Computed values

[MACE-MPA-0 (machine-learned potential)] Mg2CdZnO4 [No. 156], (11-20) slab, slab thickness = 8.3 Å: surface energy = 1.0 J/m^2
[HSE06] Cu2HfS2Se [No. 12], (001) slab, slab thickness = 19.9 Å: surface energy = 0.3 J/m^2
[MACE-MPA-0 (machine-learned potential)] ScFe4P2 [P42/mnm], (001) surface, 8.8 Å film: surface energy = 2.0 J/m^2
[r2SCAN] SrHOI [No. 186], (11-20) slab, slab thickness = 10.5 Å: surface energy = 0.3 J/m^2
[HSE06] AuPd2InSn2 [No. 164], (10-10) slab, slab thickness = 7.9 Å (remark: doubtful: it includes the strain energy of another functional's geometry): surface energy = 0.6 J/m^2
[MACE-MPA-0 (machine-learned potential)] TaPt [No. 123], (110) slab, slab thickness = 13.8 Å: surface energy = 2.4 J/m^2
[EAM (force field)] Co2Pd3Ni4 [C2/m], (110) surface, 10.2 Å film: surface energy = 2.0 J/m^2
[mBEEF] MgLa3Al2 [P4/mmm], (110) surface, 5.3 Å film (remark: doubtful: it includes the strain energy of another functional's geometry): surface energy = 0.8 J/m^2
[r2SCAN] Cu8Sn [No. 139], (001) slab, slab thickness = 3.7 Å: surface energy = 1.4 J/m^2
[HSE06] RbKAuAs [No. 40], (110) slab, slab thickness = 7.3 Å (remark: doubtful: it includes the strain energy of another functional's geometry): surface energy = 0.5 J/m^2
[r²SCAN+rVV10] Pd2NiAu [No. 166], (11-20) slab, slab thickness = 4.1 Å (remark: doubtful: it includes the strain energy of another functional's geometry): surface energy = 2.0 J/m^2
[r2SCAN] CaSc2In3 [P4/mmm], (101) surface, 13.6 Å film: surface energy = 1.0 J/m^2
[HSE06] BaNiF6 [No. 166], (11-20) slab, slab thickness = 3.7 Å: surface energy = 0.3 J/m^2
[HSE06] Cu2Ni3Sn2 [No. 8], (010) slab, slab thickness = 3.9 Å (remark: doubtful: it includes the strain energy of another functional's geometry): surface energy = 1.1 J/m^2
[r²SCAN+rVV10] NaTl2CrCl6 [No. 164], (11-20) slab, slab thickness = 10.3 Å (remark: doubtful: it includes the strain energy of another functional's geometry): surface energy = 0.2 J/m^2
[PBEsol] BaNiCu2 [No. 160], (11-20) slab, slab thickness = 10.4 Å: surface energy = 1.0 J/m^2
[r2SCAN] Mg3HfTi2N6 [No. 12], (010) slab, slab thickness = 9.2 Å: surface energy = 2.5 J/m^2
[PBEsol] Cu2InSn [Pmmn], (100) surface, 6.1 Å film: surface energy = 1.0 J/m^2
[LDA] Y2Sc2AlN5 [No. 12], (100) slab, slab thickness = 18.8 Å (remark: doubtful: it includes the strain energy of another functional's geometry): surface energy = 3.0 J/m^2
[r2SCAN] Ru4FeIr4 [No. 139], (101) slab, slab thickness = 10.2 Å (remark: doubtful): surface energy = 3.2 J/m^2
[PBEsol] Ba2LuWO6 [No. 225], (110) slab, slab thickness = 11.7 Å: surface energy = 1.3 J/m^2
[PBEsol] Ta2Ge [No. 140], (101) slab, slab thickness = 6.0 Å: surface energy = 2.4 J/m^2
[r²SCAN+rVV10] BaCo2Ga5 [Immm], (100) surface, 10.1 Å film: surface energy = 1.3 J/m^2
[optB88-vdW] Ti5Ru4Rh [P4/mmm], (101) surface, 12.0 Å film (remark: doubtful: it includes the strain energy of another functional's geometry): surface energy = 2.9 J/m^2
[HSE12s] Zr3Pt2AuAl3 [No. 189], (10-10) slab, slab thickness = 11.8 Å (remark: doubtful: it includes the strain energy of another functional's geometry): surface energy = 2.2 J/m^2
[PBEsol] RhNiAl2 [Fm-3m], (110) surface, 4.1 Å film: surface energy = 1.9 J/m^2
[MACE-MPA-0 (machine-learned potential)] LaNiGa3 [No. 119], (100) slab, slab thickness = 6.3 Å: surface energy = 1.0 J/m^2
[r²SCAN+SOC] Pt2PdGe4 [No. 166], (11-20) slab, slab thickness = 9.9 Å (remark: doubtful: it includes the strain energy of another functional's geometry): surface energy = 1.0 J/m^2
[PBEsol] Ru2Si [C2/m], (100) surface, 4.9 Å film: surface energy = 3.1 J/m^2
[MACE-MPA-0 (machine-learned potential)] YCo2In [No. 51], (001) slab, slab thickness = 7.1 Å: surface energy = 0.7 J/m^2
[PBEsol+D3(BJ)] InAuSb2 [No. 156], (11-20) slab, slab thickness = 8.6 Å (remark: doubtful: it includes the strain energy of another functional's geometry): surface energy = 0.4 J/m^2
[HSE06] Ta2NbAsP2 [Amm2], (010) surface, 19.9 Å film (remark: doubtful: it includes the strain energy of another functional's geometry): surface energy = 2.8 J/m^2